Calculated properties

At the HSE06-D3(BJ)//r2SCAN+rVV10 with a CCSD(T) cluster correction level, the etch step (*Si)SiF3 + H2O(g) → *SiH + SiF3(OH)(g) (H2O breaking the last Si-Si back bond; once the site has reacted with 2 F2) on F/Si(110) at a coverage of one F on every top-layer Si atom (computational cell spanning 1.25 nm² in the surface plane) (remark: r2SCAN+rVV10 missed its lab check on barriers; may include the relief of strain in an etched pit) shows an E(TS) − E(adsorbed products) of 3.49 eV.
At the detailed balance with unit sticking on optB88-vdW//rev-vdW-DF2 level, atomic Cl adsorbed on Al-terminated D023-ZrAl3(110) (remark: the same calculation in rev-vdW-DF2 missed its lab check on binding energies) shows a log10(k_des/s⁻¹) at 200 °C of -28.9, a log10(k_des/s⁻¹) at 300 °C of -21.4 and a log10(k_des/s⁻¹) at 400 °C of -16.1.
According to ωB97M-V with measured sublimation enthalpies, the reaction Rh(EtCp)(CO)2(g) + 5/14 CH3CH(CH3)OH(g) → Rh(s) + 5/7 cyclo[C(CHCH3)CHCHCHCH](g) + 5/14 CH3C(CH2)OH(g) + 2 CH2CO(g) (remark: this method missed its lab check) has an enthalpy change of the reaction at 298 K of 2.39 eV.
According to rev-vdW-DF2, the reaction CoCp(CO)2(g) + 1/2 CH3OH(g) → Co(s) + CpH(g) + 1/2 HCHO(g) + 2 CO(g) (remark: this method missed its lab check, putting depositions too far uphill) has an electronic energy change of the reaction, ΔE of 2.33 eV, a Gibbs free energy of reaction at 200 °C and 1 bar partial pressure of each gas of 0.75 eV, a Gibbs free energy of reaction at 300 °C and 1 bar partial pressure of each gas of 0.46 eV and a Gibbs free energy of reaction at 400 °C and 1 bar partial pressure of each gas of 0.17 eV.
According to HSE06-D3(BJ)//r2SCAN+rVV10, the etch step (*Ge)2(*GeI)GeI + H2O(g) → (*Ge)2(*GeI)Ge(OH) + HI(g) (H2O replacing I) on Ge(100)-(2×1), with one I on each dimer atom (1.28 nm² cell) (remark: its k-points omit Γ, so the gap may be too wide) has a lowest unoccupied energy level of the slab relative to vacuum after the reaction step and removal of any gaseous product of -4.28 eV.
According to PBEsol on HSE06 geometries, a substitutional scandium impurity at the magnesium site neighboring a substitutional scandium impurity at the magnesium site (Sc_Mg–Sc_Mg) in magnesia (0 charge state, total spin 1, close to D2h) has a sum of Mg atomic spin populations of 0.17 electrons, a sum of O atomic spin populations of 0.39 electrons and a sum of Sc atomic spin populations of 1.44 electrons.
At the transition-state theory on HSE06-D3(BJ)//r2SCAN+rVV10 level, the reaction O-H* + Si2Cl6 → O-Si(SiCl3)Cl2* + HCl (first ligand exchange; SiCl3 = trichlorosilyl) on GaN(0001), with OH on three in four of the top Ga atoms and H2O on the rest (1.05 nm² cell) (remark: r2SCAN+rVV10 missed its lab check on barriers; a more strongly bound state lies off this path; other bonds change too; the polar slab has an unscreened field) shows a log10 of the rate constant in s⁻¹ from the adsorbed state at 100 °C of 4.7, a log10 of the rate constant in s⁻¹ from the adsorbed state at 200 °C of 6.8, a log10 of the rate constant in s⁻¹ from the adsorbed state at 300 °C of 8.1 and a log10 of the rate constant in s⁻¹ from the adsorbed state at 400 °C of 9.1.
At the r2SCAN+rVV10//rev-vdW-DF2 level, the surface step Al(C2H5)2* + Ti(CH3)Cl3* → Al(C2H5)2Cl* + Ti(CH3)Cl2* on the aluminum-terminated (110) face of Al3Ti (remark: this method puts whole depositions too far uphill; may include the slab's own magnetism) shows a reaction energy E_rxn, non-interacting separate adsorbates of 0.30 eV.
At the optB88-vdW//rev-vdW-DF2 level, the elementary step AlClI2* + * → AlClI* + I* on NiAl(100) with Al termination (remark: this method puts whole depositions too far uphill) shows a reaction energy E_rxn, non-interacting separate adsorbates of -0.16 eV.
According to HISS, a Si dangling bond (backed by three Si, a centre of the Pb family) near the interface of SiO2 on Si0.75Ge0.25(110) strained to Si (0.7 Å into the Si0.75Ge0.25 from interface 2, total charge 0, reaction: Si• + H2O → Si-OH + H) (remark: one path at one site in one model; the bonds that change differ from those named; the released atom ends up bonded, not free; the products have a lower arrangement; not checked against measurements) has a reverse barrier of 0.67 eV.
At the DFT (PBEsol) level, held-flat layered hexagonal AlN with 6.25% O substituting on the anion sublattice and 2.08% charge-compensating vacancies on the cation sublattice (clamped to the wurtzite phase's (0001) plane at +3% biaxial strain, Al47N45O3 cell) (remark: not checked against measurements) shows an a-axis length of 3.207 Å and a unit-cell edge c of 4.245 Å.
According to rev-vdW-DF2//r2SCAN+rVV10, the removal of one surface atom as IrO2(g) on initially bare Ir(111), after adsorbing 11.8 O per nm² (0.76 nm² cell) (remark: not checked against measurements; a rebuilt layer, which a real surface needn't reach; an upper bound) has an E_removal (easiest site found, any ligands from the surface) of 4.36 eV.
At the r2SCAN ΔSCF on r2SCAN+rVV10 geometries level, an F atom (in F5Mo; bonded to Mo, and to Zn of the surface; F-Mo 2.01 Å, F-surface Zn 1.94 Å) of reacted MoF6 (split into F5MoO (with O from the slab, on Zn) and F (on Zn)) on bare wurtzite ZnO(10-10) (coverage 0.75 per nm²) (remark: its lab check passed, but had no case like this; other products may be lower) shows a binding energy Eb of the fluorine 1s level with respect to the vacuum level of the surface without adsorbates (calibrated to one measured line) of 690.86 eV.
At the LAK ΔSCF on r2SCAN geometries level, an In atom (with a share of the trapped electrons; neighbours O at 2.18, 2.18, 2.18 and 2.31 Å; nearest metal In at 2.84 Å; 3.67 Å from the defect) at an O vacancy holding one H (charge -1; as H on metal; the missing O was bonded to 1 In, 1 Ga and 1 Zn; nearest metals Zn at 1.9 Å, Ga at 1.9 Å, In at 2.2 Å, Ga at 3.2 Å and In at 3.7 Å) in amorphous In-Ga-Zn-O (In:Ga:Zn = 3:2:1) (remark: not checked against measurements; a learned potential made the glass; metals trap two of the electrons, and in HSE06 such forms are almost never as stable as charge +1; without the cell's charged background, about 0.2 eV higher per unit of positive charge) shows an In 3d binding energy relative to the average for indium in the defect-free film of -0.07 eV.
At the PBEsol (partly with r2SCAN force constants) + T-matrix and Boltzmann transport level, a substitutional hydrogen impurity at the oxygen site (H_O) in α-aluminium oxide (orientational average, spin-1/2 defects of charge -2 at 1×10²⁰ cm⁻³, off-site H in a vacancy-interstitial-type geometry, free-carrier scattering omitted) (remark: the same calculation in r2SCAN missed its lab check on dopants that give free carriers; the defect's scattering is probably a little low; leaves out scattering by the defect's spin or reorientation) shows a κL reduction at 300 K of 37 % and a defect-induced thermal resistivity at 300 K of 16 m K/kW.
According to r2SCAN meta-GGA, an N vacancy near the interface of SiO2 on Si3N4 (model 2) (distance to interface 2 = 2.2 Å, in a-Si3N4, Si coordination number 3) (remark: one site in one model; shallow levels aren't counted) has an equilibrium trap charge state with EF at Ev of a-Si3N4 of 3 e and a stable charge state with the Fermi level at the conduction band minimum of a-Si3N4 of -1 e.
At the DD-r2SCAN level, a substitutional zinc impurity at the yttrium site (Zn_Y) in C-type yttrium(III) oxide (6-fold O-coordinated Y site, mean distance 2.28 Å, total magnetic moment 0 μB for q = -1 and 1 μB for q = -2) (remark: it has rearranged away from the named sites; one charge is never the lowest (negative U); one vibration describes it poorly; such barriers missed their lab check, and real ones can be far lower) shows an Eb,n (classical, CC diagram, q = -1 before capture) of 0.29 eV.
According to HSE06 hybrid DFT, a substitutional nickel impurity at the silicon site (Ni_Si) in zircon-type hafnium orthosilicate (remark: less sure for a partly filled d or f shell; the host's gap may be too narrow; this method missed its lab check) has a charge-state transition level (+1/0) referenced to the VBM of 0.49 eV, a charge-state transition level (+1/0) under the CBM of 6.75 eV, a charge-state transition level (0/−1) referenced to the VBM of 1.28 eV, a charge-state transition level (0/−1) under the CBM of 5.97 eV, a charge-state transition level (−1/−2) referenced to the VBM of 3.59 eV and a charge-state transition level (−1/−2) under the CBM of 3.66 eV.
At the r2SCAN-D4//ωB97X-D3(BJ) level, the reactant complex of the gas-phase ligand exchange HfH2I2 + SiH4 → HfH3I + SiH3I (singlet) (remark: not checked against measurements) shows a 298 K enthalpy referenced to the isolated reactants of -39.1 kJ mol⁻¹.
According to RPBE//r2SCAN+rVV10, the removal of one surface atom as AgO(g) on Ag(111) surface carrying 20.8 adsorbed oxygen atoms per nm², with no termination before adsorption (simulation cell with a 0.86 nm² cross-section parallel to the surface) (remark: not checked against measurements; a rebuilt layer, which a real surface needn't reach; an upper bound; the slab may be too thin) has an E_removal (easiest site found, any ligands from the surface) of 2.51 eV.
At the r2SCAN meta-GGA level, an In atom (bonded to 5 O at 2.06 to 2.20 Å) in non-crystalline In-Ga oxide of metal composition In:Ga = 3:1 (non-defective cell, melt-quench realization 7) (remark: such values missed their lab check, which had only other elements; a learned potential made the glass) shows an indium-115 quadrupolar coupling C_Q of -160 MHz and a quadrupole asymmetry parameter η of 0.82.
According to r2SCAN+rVV10//rev-vdW-DF2, CH3CHOH adsorbed on the (0001) surface of ruthenium precovered with 0.6 p-cymene per nm² (1.59 nm² cell, cymene: p-cymene) (remark: the same calculation in rev-vdW-DF2 missed its lab check on clean surfaces; the clean surface's cell may differ in width) has a change in E_ads with respect to the pristine surface (positive = less strongly bound) of 0.15 eV.
According to LAK on r2SCAN geometries, C-doped InAlP2 (P4̅m2), 6.25% C_P, 1.4×10²¹ cm⁻³ (ordered alloy, neutral dopants in a periodic supercell, undoped r2SCAN lattice parameters, without SOC) (remark: not checked against measurements) has a computed EC − EV of the undoped host of 2.325 eV.
At the PBEsol on rescaled r2SCAN geometries level, a free-standing [001] NW (diameter 1.27 nm) of titanium monoaluminide (#123) (indices of the four-atom cell, 32 atoms per repeat, Al16Ti16) (remark: not checked against measurements) shows an energy ΔE above the bulk crystalline phase (T = 0 K) of 0.667 eV/atom and an energy relative to bulk, normalised to the nominal surface area (T = 0 K) of 2.14 J/m2.
At the optB88-vdW//rev-vdW-DF2 level, the surface step SiH3CH3* → CH3* + SiH3* on Si-terminated C54-TiSi2(111) with a preadsorbed I coverage of 5.9 nm⁻² (1.36 nm² of surface per periodic cell) (remark: the same calculation in rev-vdW-DF2 missed its lab check on clean surfaces' barriers; the surface itself rearranges; the layer has a lower arrangement that the search missed; DFT didn't follow the whole path) shows a reverse reaction barrier with respect to separately adsorbed products of 1.53 eV.
At the RPBE ΔSCF on r2SCAN+rVV10 geometries level, a surface W atom (bonded to H, O and 10 W; 1.2 Å below the adsorbate-free surface's top heavy atom; one of 2 alike) beside the adsorbed product of the step H2 → H* + H* (H2 dissociates at a bond to H) on O(2×1)/W(110) with threefold-hollow adsorption at θ_O = 0.5 (θ = 0.88 nm⁻²) (remark: its lab check passed, but had no case like this; the product may have lower forms) shows a W 4f7/2 core-level binding energy relative to EF (calibrated against one experimental peak) of 31.54 eV and a tungsten 4f7/2 core-electron binding energy shift (ΔCEBE) from the same level in the substrate of 0.15 eV.
According to ωB97M-V//r2SCAN+rVV10, the reaction Zr* + 4 F* + 3 SiH4(g) → Zr vacancy + ZrH3F(g) + 3 SiH3F(g) at a top Zr atom (originally bonded to 6 F; already out on the surface, 6.4 Å from its lattice site) on fluorinated monoclinic ZrO2(-111) surface at a F coverage of 18.0 nm⁻² (rebuilt surface, 1.33 nm² simulation cell) (remark: r2SCAN+rVV10 missed its lab check on which materials etch; the surface has many rebuilt forms, and lower ones may exist; the surface is metastable, as it has a lower form) has a ΔE_rxn per atom removed (overall reaction) of 5.94 eV.
At the HSE06 on r2SCAN geometries level, an O atom (bonded to 2 In and 1 Zn; 3.20 Å from the defect) at an O vacancy with one H 2.4 Å away (charge -1; as H on metal; the missing O was bonded to 1 In, 1 Ga and 2 Zn; the metals nearest to the vacant site are Zn at 1.5 Å, Zn at 1.6 Å, In at 2.0 Å, Ga at 3.0 Å and Ga at 3.6 Å) in amorphous In-Ga-Zn-O (In:Ga:Zn = 1:1:2) (remark: such values missed their lab check; a learned potential made the glass; it may ionize in a larger cell; metals trap two of the electrons, and in HSE06 such forms are almost never as stable as charge +1; includes a lasting rearrangement of the glass) shows a C_Q (e²qQ/h) of ¹⁷O of 6.82 MHz.
According to transition-state theory on r2SCAN+rVV10, the reaction Ge-Se + CH3OH → Ge-OCH3 + H-Se of one molecule with one Ge-Se bond in non-crystalline GeSe (one selected typical bond of 2.42 Å, first shell of 3 Se and 1 Ge around the attacked Ge and 2 Ge around the departing Se, whose bond angle is 93°) (remark: not checked against measurements; a learned potential made the glass; leaves out any barrier to the bond's final parting; a higher saddle may lie on the way; no tunnelling or back reaction) has a common logarithm of the preexponential factor A in s⁻¹ (T = 25 °C, zero-point contribution included) of 15.6, an intrinsic rate constant at 400 °C with the molecule in place at the bond (log10 of the value in s⁻¹) of 2.5, a base-10 logarithm of the per-bond reaction rate in s⁻¹ under equilibrium with the gas phase (p = 1 bar, T = 400 °C) of -15.1, a common logarithm of the preexponential factor A in s⁻¹ (T = 400 °C, zero-point contribution included) of 14.3, an intrinsic rate constant at 900 °C with the molecule in place at the bond (log10 of the value in s⁻¹) of 7.1 and a base-10 logarithm of the per-bond reaction rate in s⁻¹ under equilibrium with the gas phase (p = 1 bar, T = 900 °C) of -6.7.
At the r2SCAN meta-GGA level, an O atom (bonded to 2 Ga and 2 Zn; 2.84 Å from the defect) at an O vacancy holding two H (charge 0; as two H on metals; the missing O was bonded to 2 Ga and 1 Zn; nearest metals Zn at 1.7 Å, Ga at 2.3 Å, Ga at 2.3 Å, Zn at 3.4 Å and Ga at 3.4 Å) in non-crystalline Ga-Zn oxide of metal composition Ga:Zn = 1:2 (remark: not checked against measurements; a learned potential made the glass; with the core hole its sign may differ) shows an O 1s binding energy shift without final-state effects, relative to the O average in the defect-free film of -0.09 eV and a ΔEB(O 1s, initial state) with respect to the same site in the defect-free cell of 0.00 eV.
At the PBEsol on r2SCAN+rVV10 geometries level, a shorted FeCAP made of (001)-oriented Pca21 Hf0.5Zr0.5O2 and Mo(110) electrodes (8 cation planes thick, ordered alloy, bcc Mo strained to fit the film, abrupt single-domain model, polarization counted from cubic fluorite, with Ti in place of the metal of the electrode's first plane at its top interface, at the bottom electrode) (remark: the same calculation in r2SCAN+rVV10 missed its lab check; a band edge is near the Fermi level in r2SCAN+rVV10, so carriers may spill into the film; electrons in the film probably pin an interface's barrier; includes any change in the interface's bonding) shows an n-type SBH difference between polarization states (away from minus toward the electrode) of -0.16 eV.
At the PBE0-D3(BJ) on r2SCAN+rVV10 geometries level, the reaction Si-O + NH3 → Si-NH2 + H-O of one molecule with one Si-O bond in low-density SiO2 glass (single reaction site chosen for low ETS and low E_product, 1.63 Å bond, first shell of attacked Si: 4 O, of leaving O: 2 Si, θ(Si–O–Si) = 160°) (remark: the glass is a bond-switching model) shows a computed HOMO–LUMO gap at Γ of the initial molecule-free cell of 8.24 eV, a computed supercell band gap at Γ with the unreacted molecule nearby of 7.57 eV, a computed supercell bandgap at the Γ point in the transition state of 7.01 eV and a computed Eg(Γ) of the product cell of 7.43 eV.